Calculated properties

Calculations on a neutral Bi vacancy in Y5Ni2Bi [Fmmm] (32-atom cell) with r2SCAN yield a mean radial shift ⟨Δr⟩ of the defect's first neighbours (negative if inward) of -0.002 Å and a displacement d_max of the most displaced host atom of 0.073 Å. Calculations on a neutral tellurium-on-palladium antisite in kotulskite (PdTe) [P6_3/mmc] (32-atom cell) with r2SCAN yield a mean radial shift ⟨Δr⟩ of the defect's first neighbours (negative if inward) of 0.154 Å and a displacement d_max of the most displaced host atom of 0.204 Å. With r²SCAN+D3(BJ), we obtain for a neutral hafnium vacancy defect (site 2 of 3) in Hf3S4Te2 [P3m1] (36-atom cell) (remark: doubtful: the cell, or its vacuum, may be too small for this result) a mean radial shift ⟨Δr⟩ of the defect's first neighbours (negative if inward) of 0.345 Å and a displacement d_max of the most displaced host atom of 1.327 Å. Calculations on a neutral tellurium vacancy defect in TaPd6Te [P4/mmm] (32-atom cell) with r2SCAN yield a mean radial shift ⟨Δr⟩ of the defect's first neighbours (negative if inward) of -0.034 Å and a displacement d_max of the most displaced host atom of 0.082 Å. Calculations on a neutral nickel-on-gold antisite in ScNi4Au [F-43m] (24-atom cell) with r2SCAN yield a mean radial shift ⟨Δr⟩ of the defect's first neighbours (negative if inward) of -0.035 Å and a displacement d_max of the most displaced host atom of 0.038 Å. Calculations on a neutral molybdenum-on-bismuth antisite in MoBiF6 [R-3] (32-atom cell) with r2SCAN yield a mean radial shift ⟨Δr⟩ of the defect's first neighbours (negative if inward) of -0.186 Å and a displacement d_max of the most displaced host atom of 0.284 Å. Calculations on a neutral Se vacancy (next to 2 Ta and 1 W) in TaWSe4 [Pmma] (24-atom cell) with r²SCAN+rVV10 yield a mean radial shift ⟨Δr⟩ of the defect's first neighbours (negative if inward) of -0.125 Å and a displacement d_max of the most displaced host atom of 0.160 Å. Calculations on a neutral Se-on-Te antisite in Pb2SnSe2Te [P3m1] (24-atom cell) with HSE06 yield a mean radial shift ⟨Δr⟩ of the defect's first neighbours (negative if inward) of -0.078 Å and a displacement d_max of the most displaced host atom of 0.143 Å.